Task: estimate the r2SCAN with HSE06 band edges result for C49-TiSi2 on AlGaAs2(001) (remark: this method failed a lab check: a barrier's change between two contacts on one III–V crystal; this method failed a lab check: a barrier's change between two nitrides or other such compounds on Si or Ge).
Answer: Schottky barrier to the conduction band 1.09 eV and Schottky barrier to the valence band 0.651 eV

Task: estimate the r2SCAN+rVV10 with HSE06 band edges result for the trigonal HfTe$_{2}$(0001)/cubic Na$_{2}$Te(111) interface (remark: this method failed a lab check: a barrier's change between two metals on one substrate).
Answer: Schottky barrier to the conduction band 2.55 eV and Schottky barrier to the valence band 0.172 eV

Task: estimate the r2SCAN with hybrid band edges result for the a-Si$_{0.8}$Al$_{0.2}$O$_{0.76}$N$_{0.76}$–4H-SiC interface (remark: a learned potential made the glass; this method failed a lab check: barrier for electrons).
Answer: conduction band offset (Si$_{0.8}$Al$_{0.2}$O$_{0.76}$N$_{0.76}$ minus 4H-SiC) 1.94 eV

Q: What does r2SCAN with hybrid band edges give for the a-Al$_{0.9}$Y$_{0.1}$O$_{1.09}$N$_{0.27}$–4H-SiC interface (remark: a learned potential made the glass; this method failed a lab check: barrier for electrons)?
A: The conduction band offset (Al$_{0.9}$Y$_{0.1}$O$_{1.09}$N$_{0.27}$ minus 4H-SiC) is 0.810 eV.

Q: What does r2SCAN+rVV10 with HSE06 band edges give for P4/mmm MnIr(112) on Fm-3m CaS(100) (remark: this method failed a lab check: a barrier's change between two metals on one substrate)?
A: The Schottky barrier to the conduction band is 0.967 eV and the Schottky barrier to the valence band is 2.43 eV.

Task: estimate the r2SCAN+rVV10 with HSE06 band edges result for P-3m1 NiTe2(0001) on P63/mmc BN(0001) (remark: this method failed a lab check: a barrier's change between two metals on one substrate).
Answer: Schottky barrier to the conduction band 3.29 eV and Schottky barrier to the valence band 2.22 eV

Task: estimate the r2SCAN+rVV10 with HSE06 band edges result for monolayer PtSe$_{2}$ supported on NbSe$_{2}$ (remark: this method failed a lab check: a barrier's change between two contacts, against spectra).
Answer: Schottky barrier to the conduction band 1.31 eV and Schottky barrier to the valence band 0.434 eV

Task: estimate the r2SCAN+rVV10 with HSE06 band edges result for the cubic Al(111)/tetragonal CaZnF$_{4}$(112) interface (remark: this method failed a lab check: a barrier's change between two metals on one substrate).
Answer: Schottky barrier to the conduction band 1.41 eV and Schottky barrier to the valence band 6.41 eV

Task: estimate the r2SCAN+rVV10 with HSE06 band edges result for the orthorhombic TiB(001)/trigonal MgAl$_{2}$C$_{2}$(0001) interface (remark: this method failed a lab check: a barrier's change between two metals on one substrate).
Answer: Schottky barrier to the conduction band 1.28 eV and Schottky barrier to the valence band 1.25 eV

Q: What does r2SCAN+rVV10 with HSE06 band edges give for P63/mmc La(0001) on Pm-3m SrTiO3(100) (remark: this method failed a lab check: a barrier's change between two metals on one substrate)?
A: The Schottky barrier to the conduction band is 0.163 eV and the Schottky barrier to the valence band is 3.17 eV.

Q: What does r2SCAN+rVV10 with HSE06 band edges give for the trigonal TiSe$_{2}$(0001)/tetragonal ZrGeO$_{4}$(112) interface (remark: this method failed a lab check: a barrier's change between two metals on one substrate)?
A: The Schottky barrier to the conduction band is 2.49 eV and the Schottky barrier to the valence band is 3.33 eV.

Q: What does r2SCAN+rVV10 with HSE06 band edges give for the cubic Pt(111)/cubic CaS(100) interface, lattice match 2 (remark: this method failed a lab check: a barrier's change between two metals on one substrate)?
A: The Schottky barrier to the conduction band is 1.35 eV and the Schottky barrier to the valence band is 2.05 eV.

Q: What does r2SCAN+rVV10 with HSE06 band edges give for the cubic Au(100)/tetragonal BaWO$_{4}$(001) interface (remark: this method failed a lab check: a barrier's change between two metals on one substrate)?
A: The Schottky barrier to the conduction band is 2.54 eV and the Schottky barrier to the valence band is 3.67 eV.

Q: What does r2SCAN+rVV10 with HSE06 band edges give for the cubic Fe(111)/rhombohedral Sr$_{2}$NI(0001) interface (remark: this method failed a lab check: a barrier's change between two metals on one substrate)?
A: The Schottky barrier to the conduction band is 0.850 eV and the Schottky barrier to the valence band is 1.95 eV.

Task: estimate the r2SCAN+rVV10 with HSE06 band edges result for Im-3m Fe(100) on Pnma LaYO3(100) (remark: this method failed a lab check: a barrier's change between two metals on one substrate).
Answer: Schottky barrier to the conduction band 2.21 eV and Schottky barrier to the valence band 4.14 eV

Q: What does r2SCAN with HSE06 band edges give for Pt/CdSe(000$\bar{1}$) (remark: this method failed a lab check: a barrier's change between two contacts on one III–V crystal; this method failed a lab check: a barrier's change between two nitrides or other such compounds on Si or Ge)?
A: The Schottky barrier to the conduction band is 0.0536 eV and the Schottky barrier to the valence band is 1.36 eV.
In experiments on Pt on CdSe, the Schottky barrier for electrons is 0.37 eV (300 K, n-type, highest reported value).